Simulation summary

According to r²SCAN+rVV10, the ligand transfer F* + Hacac → acac* + HF, which hands acac to the added Zr atom (originally bonded to 6 F) on β-ZrF4(100) with one added ZrF4 unit (1.54 nm² slab cell) (remark: a surface atom is also pulled from its site) has a length of the new O-Zr bond in the product of 2.07 Å.